First-principles data

Q: What does r2SCAN on r2SCAN+rVV10 geometries give for a B atom (bonded to 3 Cl, and to O of the surface) of intact adsorbed BCl3 on amorphous InGaZnO4 with 6.9 OH per nm² (coverage 0.86 per nm²) (remark: one small patch, and a learned potential made the glass; the surface is metastable, as it has a lower form; a bond of the surface opens)?
A: The Bader atomic charge q(B) in the electronic ground state is 2.13 e, the Bader charge of B with the core hole (hole charge included) is 1.11 e and the Bader electron gain ΔN of the adsorbate in response to core ionization (overestimates the transferred charge) is 0.50.

Q: What does r2SCAN give for a Zn atom (bonded to 4 O; 3.40 Å from the defect) at an O vacancy (charge +2; the missing O was bonded to 4 In and 1 Zn; nearest metals Zn at 2.2 Å, In at 2.5 Å, In at 2.6 Å, In at 2.7 Å and In at 2.8 Å) in amorphous InZnO_x (In/Zn = 5/1) (remark: not checked against measurements; a learned potential made the glass; without the cell's charged background, about 0.2 eV higher per unit of positive charge; with the core hole its sign may differ)?
A: The initial-state Zn 1s binding energy relative to the average for zinc in the defect-free film is 0.32 eV and the Zn 1s binding energy shift in the initial-state approximation, relative to the same atom without the defect is 0.14 eV.

Q: What does r2SCAN+rVV10 give for the reaction N-H* + HfCl4 → N-HfCl3* + HCl (first ligand exchange) on β-Si<sub>3</sub>N<sub>4</sub>(0001), surface coverage 6.0 NH<sub>2</sub> nm⁻² and 6.0 NH nm⁻² (1.50 nm² surface cell) (remark: not checked against measurements)?
A: The reaction energy ΔE, separated reactants → separated products is -0.21 eV, the E(separated products, best site found) − E(separated reactants) is -0.71 eV, the product-complex energy relative to the separated reactants (products adsorbed, not yet desorbed) is -0.66 eV and the energy of desorption of the gaseous product is 0.45 eV.

Q: What does r2SCAN give for a freestanding 1.13-nm-thick (110)-oriented thin film of MoSi<sub>2</sub> [I4/mmm] (5 atomic layers thick, top surface covered by an ordered oxygen overlayer at 5.6 atoms nm⁻²)?
A: The relaxed interlayer distance between layers 1 and 2 from the top is 2.228 Å, the relaxed interlayer distance between layers 2 and 3 from the top is 2.265 Å and the relaxed interlayer distance between layers 3 and 4 from the top is 2.272 Å.

Task: estimate the PBEsol result for chlorine atoms randomly occupying ruthenium lattice sites in AlRu [Pm-3m] (defect-to-lattice-site ratio 2.8:100, corresponding to 6% of the ruthenium positions).
Answer: ρ<sub>calc</sub> 7.70 g/cm3 and relative volume difference from the pristine crystal with the same number of sites (uncertain by 0.5 percentage points or more) 1.6 %

Q: What does r2SCAN give for an O atom (bonded to 2 Ga and 1 Zn; to 3 Ga and 1 Zn without the defect; 2.33 Å from the defect) at an O vacancy holding one H (charge -1; as H on metal; the missing O was bonded to 2 Ga and 2 Zn; nearest metals Ga at 1.4 Å, Ga at 1.7 Å, Ga at 2.1 Å, Ga at 3.0 Å and Ga at 3.6 Å) in amorphous GaZnO_x (Ga/Zn = 5/1) (remark: not checked against measurements; a learned potential made the glass; metals trap two of the electrons, and in HSE06 such forms are almost never as stable as charge +1; without the cell's charged background, about 0.2 eV higher per unit of positive charge; with the core hole its sign may differ)?
A: The initial-state O 1s binding energy relative to the average for oxygen in the defect-free film is -0.38 eV and the O 1s binding energy shift in the initial-state approximation, relative to the same atom without the defect is -0.47 eV.

Task: estimate the transition-state theory on rev-vdW-DF2//r2SCAN+rVV10 result for the reaction C4H9S* + H2 → BuSH + H* at a full inhibitor layer of butanethiol (bound by BuSH + OH* → C4H9S* + H2O; 4.1 per nm²) on amorphous WO<sub>3</sub>, OH coverage 4.1 nm⁻² (native WOx model) (at a gas pressure of 10 Pa, in a 1.46 nm² simulation cell) (remark: r2SCAN+rVV10 missed its lab check on layers' densities and losses; one patch of a glass that a learned potential made).
Answer: log10 of the backward rate constant (s⁻¹) at 250 °C 7.7 and decadic logarithm of the reaction probability per incident molecule at 250 °C -16.9

Task: estimate the r2SCAN result for B on Si's site next to a vacancy of Ge in zinc-blende SiGe [F-43m] (an ordered alloy, net spin 1 μB at charge 0 and 0 μB at charge -1) (remark: the same atoms are lower as another defect; the spin is unsure; this method missed its lab check).
Answer: acceptor ionization energy (0/-) 0.27 eV and (0/-) charge transition level below the CBM 0.50 eV

Task: estimate the PBEsol result for Ta migration by the vacancy mechanism in Cu [Fm-3m] (path: the lowest for long-range travel, on Cu's site, paired with a vacancy of Cu) (remark: a rival form or path lies close; this method missed its lab check).
Answer: ΔP<sub>min</sub>, lowest principal value of the transition-state elastic dipole tensor less the orientational average of the ground-state one (P > 0 for expansion) -6.4 eV, intermediate principal component of the activation elastic dipole, saddle point minus orientation-averaged ground state (positive if it expands the crystal) 0.4 eV and maximum eigenvalue of the elastic dipole difference P<sub>saddle</sub> − ⟨P<sub>gs</sub>⟩, with ⟨ ⟩ the average over orientations (positive = expansive) 4.8 eV

Task: estimate the r2SCAN result for wurtzite Al0.67Sc0.33N with Zn on 4.17% of the cation sites and Ti on 4.17% of the cation sites (stress-free, one quasi-random Al28Sc16Ti2Zn2N48 cell) (remark: the same calculation in r2SCAN+rVV10 missed its lab check).
Answer: high-frequency dielectric constant perpendicular to the c axis 5.19 and ε∞ (E ∥ c) 5.51

Task: estimate the ωB97M-V//r2SCAN+rVV10 result for the reaction O-H* + MoO2Cl2 → O-MoO2Cl* + HCl at a full inhibitor layer of CF3COOH (bound by CF3COOH + OH* → C2O2F3* + H2O; 3.6 per nm²) on a-Al<sub>2</sub>O<sub>3</sub> slab with 7.2 surface OH per nm² (1.11 nm² supercell) (remark: not checked against measurements; an unconfirmed saddle; one patch of a glass that a learned potential made; the slab has a lower form).
Answer: ΔE‡ relative to the separated reactants 0.76 eV and activation energy from the adsorbed state 1.53 eV

Q: What does HSE06 give for a vacancy of O next to a vacancy of Ti in anatase TiO2 [I41/amd] (in its lowest form at each charge) (remark: it may have changed its form; not checked against measurements)?
A: The ΔE^f (q = -2, E<sub>F</sub> = E<sub>v</sub>, hydrostatic, ΔV/V<sub>0</sub> = -1.5%) is 66 meV and the change in defect formation energy at -2% biaxial strain in the (001) plane for charge state -2, with the Fermi level at the VBM is 268 meV.

Q: What does ωB97M-V//ωB97X-D3(BJ) give for the dissociation of gaseous AlI into Al and I atoms (remark: not checked against measurements)?
A: The bond cleavage energy at 0 K is 3.69 eV.

Q: What does PBEsol + Landauer transport give for Mn at the (10-12)[1-210] symmetric tilt grain boundary in hcp Ru (Ru-site substitution, solute areal density 5.84 nm⁻²) (remark: the same calculation in r2SCAN missed its lab check on pure metals' clean boundaries; the functionals differ widely on the added resistance; what a magnetic solute adds depends strongly on the functional; the functionals differ on the solute's moment; may not be converged; its magnetic state is unsure)?
A: The excess specific resistance relative to the clean boundary is -0.041 fΩ m², the specific resistance (resistance × area) is 0.504 fΩ m², the mean probability of electron backscattering at the interface is 46.6 % and the ballistic Landauer conductance per unit area is 0.9254 ×10¹⁵ S/m².

Task: estimate the r2SCAN+rVV10 result for single Cr atom on freestanding monolayer 1H-WS<sub>2</sub> with one W and three adjacent S atoms removed from the upper face (as adsorbed, bottom-side approach) (remark: this method missed its lab check).
Answer: Δz from the sheet mid-plane (positive upward) -0.34 Å

Q: What does r2SCAN+rVV10 give for initially bare Ir(100), after adsorbing 13.6 H per nm² (1.18 nm² cell) (remark: from a provisional projection)?
A: The average back-bond ICOHP to Ir before surface modification (bonds that stay intact, surface Ir that receives 2 added H) is -1.62 eV and the average back-bond ICOHP to Ir after surface modification (unbroken bonds, surface Ir with 2 added H) is -1.45 eV.